Computed values

Ca4Pd2Au3 in P-3m1 by DFT-r2SCAN → average partial charge on calcium by Bader partitioning 1.36 e, average partial charge on palladium by Bader partitioning -1.19 e, average partial charge on gold by Bader partitioning -1.02 e
Hf2Co3Ni4 in Fmmm by DFT-r2SCAN → average partial charge on hafnium by Bader partitioning 1.65 e, average partial charge on cobalt by Bader partitioning -0.36 e, average partial charge on nickel by Bader partitioning -0.56 e
Bi1 Ga2 I6 K1 in R3 by r2SCAN+rVV10 → average partial charge on potassium by Bader partitioning 0.84 e, average partial charge on bismuth by Bader partitioning 1.20 e, average partial charge on gallium by Bader partitioning 0.55 e, average partial charge on iodine by Bader partitioning -0.52 e
C14H12N4O5 in P-1 by r2SCAN+rVV10 → average partial charge on carbon by Bader partitioning 0.20 e, average partial charge on hydrogen by Bader partitioning 0.12 e, average partial charge on oxygen by Bader partitioning -0.64 e, average partial charge on nitrogen by Bader partitioning -0.26 e
O6 Ru1 Sr3 in R-3 by DFT-r2SCAN → average partial charge on strontium by Bader partitioning 1.61 e, average partial charge on ruthenium by Bader partitioning 2.26 e, average partial charge on oxygen by Bader partitioning -1.18 e
Li2 Pa1 Rb2 Se4 in C2/m by r2SCAN+rVV10 → average partial charge on rubidium by Bader partitioning 0.80 e, average partial charge on lithium by Bader partitioning 0.87 e, average partial charge on protactinium by Bader partitioning 2.10 e, average partial charge on selenium by Bader partitioning -1.36 e
La1 Mo1 O4 in C2/c by r2SCAN+U → average partial charge on lanthanum by Bader partitioning 2.24 e, average partial charge on molybdenum by Bader partitioning 2.58 e, average partial charge on oxygen by Bader partitioning -1.20 e
Ca2 La4 O18 Ti5 in R-3m by DFT-r2SCAN → average partial charge on calcium by Bader partitioning 1.65 e, average partial charge on lanthanum by Bader partitioning 2.17 e, average partial charge on titanium by Bader partitioning 2.33 e, average partial charge on oxygen by Bader partitioning -1.31 e
HfMn2Pt9 in P4/mmm by DFT-r2SCAN → average partial charge on hafnium by Bader partitioning 2.00 e, average partial charge on manganese by Bader partitioning 1.12 e, average partial charge on platinum by Bader partitioning -0.47 e
Ag1 Au1 Zn3 in Pnma by DFT-r2SCAN → average partial charge on silver by Bader partitioning -0.08 e, average partial charge on gold by Bader partitioning -0.71 e, average partial charge on zinc by Bader partitioning 0.26 e
Au6 Sb2 Sn1 in Fdd2 by DFT-r2SCAN → average partial charge on gold by Bader partitioning -0.33 e, average partial charge on tin by Bader partitioning 0.83 e, average partial charge on antimony by Bader partitioning 0.58 e
Au4 Bi1 Ge3 Sr2 in P-4m2 by DFT-r2SCAN → average partial charge on strontium by Bader partitioning 1.46 e, average partial charge on gold by Bader partitioning -0.82 e, average partial charge on germanium by Bader partitioning 0.07 e, average partial charge on bismuth by Bader partitioning 0.17 e
margarite-2M1 (CaAl4Si2O10(OH)2) by DFT-r2SCAN → average partial charge on calcium by Bader partitioning 1.69 e, average partial charge on aluminum by Bader partitioning 2.58 e, average partial charge on hydrogen by Bader partitioning 0.59 e, average partial charge on silicon by Bader partitioning 3.32 e, average partial charge on oxygen by Bader partitioning -1.65 e
Ag1 As3 O8 in C2/m by DFT-r2SCAN → average partial charge on silver by Bader partitioning 0.78 e, average partial charge on arsenic by Bader partitioning 2.88 e, average partial charge on oxygen by Bader partitioning -1.18 e
Ag1 La1 Te2 in P-42_1m by r2SCAN+rVV10 → average partial charge on silver by Bader partitioning 0.14 e, average partial charge on lanthanum by Bader partitioning 1.74 e, average partial charge on tellurium by Bader partitioning -0.94 e
O7 Sb1 Y3 in Cmcm by DFT-r2SCAN → average partial charge on yttrium by Bader partitioning 2.26 e, average partial charge on antimony by Bader partitioning 3.09 e, average partial charge on oxygen by Bader partitioning -1.41 e
Au8 Si1 Sn2 in C2/m by DFT-r2SCAN → average partial charge on gold by Bader partitioning -0.34 e, average partial charge on tin by Bader partitioning 0.84 e, average partial charge on silicon by Bader partitioning 1.07 e
Hg2 Mg1 Rb2 Se4 in C2/m by r2SCAN+rVV10 → average partial charge on rubidium by Bader partitioning 0.80 e, average partial charge on magnesium by Bader partitioning 1.67 e, average partial charge on mercury by Bader partitioning 0.32 e, average partial charge on selenium by Bader partitioning -0.98 e
Ta2Ir2GaSb in I-42d by DFT-r2SCAN → average partial charge on tantalum by Bader partitioning 1.55 e, average partial charge on iridium by Bader partitioning -1.80 e, average partial charge on gallium by Bader partitioning 0.34 e, average partial charge on antimony by Bader partitioning 0.17 e
cadmium monoantimonide in Pbca by r2SCAN+rVV10 → average partial charge on cadmium by Bader partitioning 0.35 e, average partial charge on antimony by Bader partitioning -0.35 e
Tl3CmCl6 in P21/c by r2SCAN+rVV10 → average partial charge on thallium by Bader partitioning 0.76 e, average QTAIM charge on Cm 2.05 e, average partial charge on chlorine by Bader partitioning -0.72 e
Cl2 Li4 O1 in I4/mmm by DFT-r2SCAN → average partial charge on lithium by Bader partitioning 0.90 e, average partial charge on oxygen by Bader partitioning -1.73 e, average partial charge on chlorine by Bader partitioning -0.93 e
Be1 Ta1 in Cmcm by DFT-r2SCAN → average partial charge on tantalum by Bader partitioning 0.44 e, average partial charge on beryllium by Bader partitioning 0.23 e
B1 Cu2 Rh4 Y2 in I4/mmm by DFT-r2SCAN → average partial charge on yttrium by Bader partitioning 1.67 e, average partial charge on rhodium by Bader partitioning -0.77 e, average partial charge on copper by Bader partitioning -0.12 e, average partial charge on boron by Bader partitioning -0.03 e
B2 Ga1 In1 Nb4 in P-6m2 by DFT-r2SCAN → average partial charge on niobium by Bader partitioning 1.13 e, average partial charge on indium by Bader partitioning -0.55 e, average partial charge on gallium by Bader partitioning -0.69 e, average partial charge on boron by Bader partitioning -1.65 e
CaLaAg in I4mm by DFT-r2SCAN → average partial charge on calcium by Bader partitioning 1.19 e, average partial charge on lanthanum by Bader partitioning 0.45 e, average partial charge on silver by Bader partitioning -1.63 e
Pd8Si2P in C2/m by DFT-r2SCAN → average partial charge on palladium by Bader partitioning -0.23 e, average partial charge on silicon by Bader partitioning 0.93 e, average partial charge on phosphorus by Bader partitioning 0.00 e
As1 La3 Sn1 in Pnma by r2SCAN+rVV10 → average partial charge on lanthanum by Bader partitioning 1.25 e, average partial charge on tin by Bader partitioning -1.92 e, average partial charge on arsenic by Bader partitioning -1.82 e
La2 Pt1 Zn1 in Amm2 by DFT-r2SCAN → average partial charge on lanthanum by Bader partitioning 1.32 e, average partial charge on platinum by Bader partitioning -1.81 e, average partial charge on zinc by Bader partitioning -0.82 e
C10H16MgO14 in P2/m by r2SCAN+rVV10 → average partial charge on magnesium by Bader partitioning 1.78 e, average partial charge on hydrogen by Bader partitioning 0.58 e, average partial charge on carbon by Bader partitioning 0.68 e, average partial charge on oxygen by Bader partitioning -1.27 e
HfZr9Sn2 in P4/mmm by DFT-r2SCAN → average partial charge on hafnium by Bader partitioning -0.25 e, average partial charge on zirconium by Bader partitioning 0.40 e, average partial charge on tin by Bader partitioning -1.68 e
Cs3 Nd1 Pm2 S6 in C2/m by r2SCAN+rVV10 → average partial charge on cesium by Bader partitioning 0.79 e, average partial charge on neodymium by Bader partitioning 1.97 e, average partial charge on promethium by Bader partitioning 1.96 e, average partial charge on sulfur by Bader partitioning -1.37 e